Task: estimate the r2SCAN meta-GGA result for a Si vacancy adjacent to Se on the Si site (V_Si–Se_Si) in 3C-SiC in F-43m, No. 216 (at the global minimum of its migration energy profile) (remark: not checked against measurements).
Answer: relaxation volume (charge state +1, electron reservoir at the VBM) -5.1 Å3 and relaxation volume for q = +1, EF at the CBM -5.5 Å3

Q: What does r2SCAN on HSE06 geometries give for a C self-interstitial adjacent to a substitutional S dopant (C_i–S_C) in cubic diamond (C) (charge +1, spin 1/2, about C1 symmetry, nucleus: C with 3 C at 1.33 to 1.47 Å and 1 S at 1.73 Å, part of the defect, 1.33 Å from the atom with the most spin) (remark: in a test radical the isotropic part was over 25% off the all-electron value)?
A: The isotropic ¹³C hyperfine coupling constant is -24.7 MHz and the anisotropic ¹³C HFC A_aniso (A∥ = A_iso + 2A_aniso) is -2.57 MHz.

Q: What does RPBE-D3//r2SCAN+rVV10 give for EtSH adsorbed on β-Si3N4(0001) with 6.0 Cl and 6.0 NH per nm² (undissociated, 0.67 molecules/nm²) (remark: not checked against measurements)?
A: The energy of adsorption, negative when adsorption is favorable is -0.28 eV.

Task: estimate the DD-r2SCAN result for P on the Si site adjacent to P on the Si site (P_Si–P_Si) in HfSiO4 in I41/amd, No. 141 (global-minimum configuration found for each charge state) (remark: the pair may not be bound; not checked against measurements).
Answer: relaxation volume (charge state -2, electron reservoir at the VBM) 8.1 Å3, relaxation volume for q = -2, EF at the CBM 0.3 Å3, rate of change of the formation energy with equibiaxial tensile strain in (001), charge -2, Fermi level at the top of the valence band -142 meV/%, strain sensitivity of the defect formation energy under [100] uniaxial tensile stress, signed minimum over orientations (q = -2, Fermi level at VBM) -77 meV/% and max. dE_f/dε over orientations (uniaxial stress ∥ [100], tensile ε > 0, q = -2, EF = E_VBM) -58 meV/%

Task: estimate the transition-state theory with Eckart tunneling on r2SCAN-D4//ωB97X-D3(BJ) result for the gas-phase protolysis Ru(CH3)Cp(CO)2 + HBr → RuCpBr(CO)2 + CH4 (remark: the same calculation in ωB97M-V missed its lab check on rates).
Answer: log₁₀ of the second-order rate constant (cm³ molecule⁻¹ s⁻¹) in the infinite-pressure limit at 100 °C -22.1, log₁₀ of the second-order rate constant (cm³ molecule⁻¹ s⁻¹) in the infinite-pressure limit at 200 °C -20.3, log₁₀ of the second-order rate constant (cm³ molecule⁻¹ s⁻¹) in the infinite-pressure limit at 300 °C -19.1 and log₁₀ of the second-order rate constant (cm³ molecule⁻¹ s⁻¹) in the infinite-pressure limit at 400 °C -18.2

Q: What does optB86b-vdW on r2SCAN geometries give for Re migration by the vacancy mechanism in TaSi2 in P6222 (on Ta's site, paired with a vacancy of Ta, rich limits set by the pure elements or spontaneous vacancies, ignoring other compounds) (remark: the same calculation in r2SCAN missed its lab check; an upper bound; diffusion in real samples may be far faster)?
A: The diffusion activation energy at the equilibrium vacancy concentration under Ta-rich conditions is 8.39 eV and the diffusion activation energy at the equilibrium vacancy concentration under Si-rich conditions is 7.03 eV.

Task: estimate the DD-r2SCAN result for P on the O site (P_O) in wurtzite ZnO (total spin moment of 0 μB in the +3 charge state and 1 μB in the +2 charge state, with a metastable structure in the +3 charge state) (remark: the same atoms are lower as another defect; a lower electronic state was found; it has rearranged away from the named sites; one charge is never the lowest (negative U); one vibration describes it poorly; such barriers missed their lab check, and real ones can be far lower).
Answer: classical activation energy for hole capture at charge +2, from the CC diagram 0.07 eV

Task: estimate the r2SCAN meta-GGA result for Si on the B site adjacent to Si on the B site (Si_B–Si_B) in h-BN in P63/mmc, No. 194 (at the measured lattice, charge 0, atom: Si with 3 N at 1.74 to 1.75 Å and 1 B at 2.13 Å, part of the defect).
Answer: QTAIM atomic charge of Si in the ground state 2.17 e

Task: estimate the PBEsol ΔSCF on r2SCAN+rVV10 geometries result for a C atom (bonded to H and 2 C) of intact adsorbed hexafluoroacetylacetone (enol) on hydroxylated hexagonal La2O3(0001) surface at a coverage of 10.0 OH nm⁻² (adsorbed at a surface density of 0.83 × 10¹⁴ per cm²) (remark: not checked against measurements; one of several forms of this termination; the surface is metastable, as it has a lower form; a bond of the surface opens; a little less sure, as it converged slowly).
Answer: C 1s CLS (ref. C bonded to H and 2 C in Hhfac gas) -3.93 eV

Q: What does r2SCAN+rVV10 give for the reaction Si-H + NH3 → Si-NH2 + H2 of one molecule with one Si-H bond in hydrogenated amorphous silicon (a-Si:H) containing 10% hydrogen (H12Si108 supercell) (at one 1.51 Å bond picked for a low product, with the attacked Si bonded to 1 H and 3 Si, and the leaving H to 1 Si, before the molecule comes) (remark: a learned potential made the glass)?
A: The net Bader charge of the silicon atom under attack is 0.36 e and the Bader charge q(H) of the leaving atom is -0.63 e.

Task: estimate the r2SCAN meta-GGA result for Zn_Ga at an a-type edge threading dislocation in GaN in P63mc, No. 186 (Burgers vector 1/3⟨11-20⟩, line along [0001], glide plane (1-100), core structure: 5/7 ring, one defect per 10.4 Å of line) (remark: not checked against measurements).
Answer: (+1/-1) transition level above the bulk valence band maximum for the defect at the dislocation core 1.48 eV and 0/-1 charge-state transition energy in the bulk crystal, away from the dislocation, referenced to the bulk valence band edge 0.17 eV

Q: What does r2SCAN meta-GGA give for the Σ9 (552)/(-1-12)[1-10] asymmetric tilt grain boundary in bcc Ta (remark: may depend on the cell's size)?
A: The r_void,max (void center to nearest nucleus) is 2.09 Å.

Task: estimate the r2SCAN on r2SCAN+rVV10 geometries result for an F atom (bonded to 2 In of the surface) of reacted F2 (split into 2 × F (on In)) on bare bixbyite In2O3(111) (coverage 0.56 per nm²) (remark: other products may be lower).
Answer: Q_Bader of F (ground state) -0.78 e, atoms-in-molecules (AIM) charge on F with the core vacancy present and its charge counted -0.03 e and ΔN_Bader of the adsorbate (core-hole state minus ground state, overestimates charge transfer) 0.25

Q: What does r2SCAN+rVV10 give for a free-standing (001) slab of tetragonal (P42/nmc) HfO2 with 6 cation layers (indexing cell: 3.6 × 3.6 × 5.2 Å, surface substitution: O → 2 Cl, count on each face: 1 per 25 Å² cell) (remark: not checked against measurements; it may have no barrier to the lower form; only metastable; the k-mesh can miss a band edge)?
A: The bulk-referenced electron affinity (average of the two surfaces) is 4.08 eV.

Task: estimate the RPBE//rev-vdW-DF2 result for the reaction Pt(CH3)* → Pt* + CH3* on Pt(111) (remark: the barrier may be far too high, as the top wasn't joined to the reactant; no saddle, as the path falls straight to the products).
Answer: barrier along the proposed path, relative to the adsorbed reactant 0.86 eV

Task: estimate the r2SCAN on r2SCAN+rVV10 geometries result for a surface O atom (bonded to H and 2 Zr; accepting an H bond from O, donating an H bond to O; 0.2 Å below the adsorbate-free surface's top heavy atom) beside reacted acetic acid (split into C2H3O2 (on Zr) and H (on O)) on OH-terminated m-ZrO2(001) (7.5 bridging OH nm⁻²) (adsorbed at a surface density of 0.93 × 10¹⁴ per cm²) (remark: other products may be lower).
Answer: Q_Bader of O (ground state) -1.36 e and atoms-in-molecules (AIM) charge on O with the core vacancy present and its charge counted -0.84 e

Q: What does HSE06+rVV10 on r2SCAN+rVV10 geometries give for single Zr atom on free-standing ML h-BN with an N-rich 5-7 tilt grain boundary (N-N bonds, misorientation 21.8°) (remark: the same calculation in r2SCAN+rVV10 missed its lab check)?
A: The E_bind at the most favourable binding site, free-atom reference, positive when bound is 3.97 eV and the most favorable site energy, adatom on the perfect sheet as reference is -2.86 eV.

Q: What does RPBE on rescaled r2SCAN geometries give for an excess chlorine atom in a-Ta75Si25 (zero-point energy omitted, average of the model structures) (remark: not checked against measurements; a most stable site has a host atom moved to another place, and a lower one may have been missed; the glass itself settled at a site, which makes this unsure; a learned potential made the glass)?
A: The incorporation energy per atom at the most stable site (Cl2 gas reference) is 1.16 eV.

Task: estimate the r2SCAN+rVV10 result for cerium-doped HfO2 in the polar Pca2_1 phase, Ce on 12.5% of cation sites (epitaxially strained to the (111) plane of the polar phase at -2% biaxial strain, in its own lowest-energy orientation, single Hf28Ce4O64 SQS).
Answer: V per cation 33.43 Å3 and average biaxial film stress σf (compressive negative) -7.7 GPa

Q: What does r2SCAN+rVV10 give for a P monomer on bare AlN(10-10) (remark: not checked against measurements)?
A: The adatom adsorption energy E_ads (gas-phase atom as zero, negative if bound) is -2.868 eV.

Task: estimate the PBEsol on r2SCAN geometries result for Au on W's site in W2C in P-31m (rich limits set by the pure elements or spontaneous vacancies, ignoring other compounds) (remark: not checked against measurements).
Answer: solution energy of Au under W-rich conditions, relative to bulk Au 2.69 eV and solution energy of Au under C-rich conditions, relative to bulk Au 2.59 eV

Task: estimate the r2SCAN+rVV10 result for Ga/Gd co-doped zinc-blende AlN (4.17% Ga and 4.17% Gd, as fractions of cation sites) (zero external stress, random alloy modelled by one Al44Ga2Gd2N48 SQS).
Answer: mean atomic charge of Al from Bader analysis 2.49 e, mean atomic charge of Gd from Bader analysis 1.85 e, mean atomic charge of Ga from Bader analysis 1.62 e and mean atomic charge of N from Bader analysis -2.43 e

Task: estimate the r2SCAN+rVV10 result for the reaction O-H* + SnMe(NMe2)3 → O-SnMe(NMe2)2* + HNMe2 (first ligand exchange) on α-cristobalite SiO2(101) slab with 4.9 single Si–OH groups per square nanometer of surface (1.63 nm² supercell).
Answer: top of the slab's occupied states referenced to vacuum before the step -8.31 eV, E_LUMO of the slab vs. vacuum (before the step) -1.60 eV and Δμz per cell at the TS relative to the surface before reaction (z along the outward normal) 0.70 e Å

Q: What does DFT (PBEsol) give for the band of the C-H stretch of CH3 bonded to O (the 2nd highest in wavenumber of 3 such; one mode per cell) at the reacting site before the step OMe* + H* → MeOH (earlier: MeOH dissociates at a bond to H) on bare Ir(111) (1.0 nm² cell) (remark: not checked against measurements)?
A: The IR intensity per cell with the field normal to the surface is 6.6 km/mol.